DFT results

| Compound | Symmetry | System | Theory | Result |
|---|---|---|---|---|
| FrYSe2 | R-3m | +0.8% uniaxial strain along [11-20] | DFT-PBEsol | lowest optical phonon at the zone centre (negative if imaginary) 48.39 cm⁻¹ |
| Zn2Pb2Bi3As | C2 | - | WC | density of states within about 0.2 eV of the Fermi level 0.184 states/eV per atom |